First-principles data

[transition-state theory on ωB97M-V//r²SCAN+rVV10] amorphous Si3N4 surface with 4.3 NH2 nm⁻² and 4.3 NH nm⁻², tricarbonyl(trimethylenemethane)ruthenium adsorbed on a full inhibitor layer of pinacolborane (bound by HBpin + H* → BC6H12O2* + H2; 1.7 per nm²), less one molecule per cell,, 1.16 nm² cell (remark: not checked against measurements; one patch of a glass that a learned potential made; the slab has a lower form; with estimated vibrations): molecular desorption activation energy from the local Arrhenius slope at 250 °C = 0.78 eV, log10 of the molecular desorption rate constant in s⁻¹ at 150 °C = 8.2, log10 of the molecular desorption rate constant in s⁻¹ at 250 °C = 10.0, log10 of the molecular desorption rate constant in s⁻¹ at 350 °C = 11.2
[transition-state theory on r²SCAN+rVV10] amorphous WO3 with 4.1 OH per nm² (a model of tungsten's native oxide), H2O adsorbed on a full inhibitor layer of butylphosphonic acid (bound by BuPO3H2 + OH* → PC4H10O3* + H2O; 1.4 per nm²), 1.46 nm² cell (remark: this method missed its lab check on layers' densities and losses; one patch of a glass that a learned potential made): molecular desorption activation energy from the local Arrhenius slope at 250 °C = 0.56 eV, lg(A/s⁻¹) for desorption of the undissociated molecule, T = 250 °C = 16.4, log10 of the molecular desorption rate constant in s⁻¹ at 150 °C = 9.8, log10 of the molecular desorption rate constant in s⁻¹ at 250 °C = 11.0, log10 of the molecular desorption rate constant in s⁻¹ at 350 °C = 11.9, log10 of the molecular desorption rate constant in s⁻¹ at 450 °C = 12.5
[transition-state theory on HSE06-D3(BJ)//r²SCAN+rVV10] m-HfO2(-111) with surface hydroxyls present as bridging OH (2.3 nm⁻²) and terminal OH (2.3 nm⁻²), Mo(CO)6 adsorbed, 1.31 nm² cell (remark: not checked against measurements): molecular desorption activation energy from the local Arrhenius slope at 250 °C = 0.87 eV, log10 of the molecular desorption rate constant in s⁻¹ at 150 °C = 7.2, log10 of the molecular desorption rate constant in s⁻¹ at 250 °C = 9.2, log10 of the molecular desorption rate constant in s⁻¹ at 350 °C = 10.6, log10 of the molecular desorption rate constant in s⁻¹ at 450 °C = 11.5
[transition-state theory on rev-vdW-DF2//r²SCAN+rVV10] a-MoO3 with 4.1 OH/nm² (Mo native oxide model), (2,4-dimethylpentadienyl)(ethylcyclopentadienyl)ruthenium adsorbed, 1.46 nm² cell (remark: not checked against measurements; an electron probably moves on adsorption; its electronic state is in doubt; one patch of a glass that a learned potential made; the adsorbed molecule is an ion): molecular desorption activation energy from the local Arrhenius slope at 250 °C = 1.19 eV, log10 of the molecular desorption rate constant in s⁻¹ at 150 °C = 3.3, log10 of the molecular desorption rate constant in s⁻¹ at 250 °C = 6.1, log10 of the molecular desorption rate constant in s⁻¹ at 350 °C = 7.9, log10 of the molecular desorption rate constant in s⁻¹ at 450 °C = 9.2